Simulation summary

DFT-HSE06 predicts that RbKMoO4 in C2/m has a calculated direct band gap of 6.06 eV.